Within HSE06 on r2SCAN geometries, a Ga atom (neighbours O at 1.85, 1.85, 1.87 and 1.87 Å; nearest metal Ga at 3.03 Å; 3.84 Å from the defect) at interstitial H (charge +1; as a hydroxyl; nearest metals Zn at 2.2 Å, Zn at 2.4 Å, In at 2.5 Å, Ga at 2.7 Å and Ga at 2.8 Å) in amorphous InGaZnO₄ (remark: such values missed their lab check; a learned potential made the glass) is found to have a ⁷¹Ga QCC (C_Q) of 15.1 MHz and a quadrupolar asymmetry parameter η_Q of 0.78.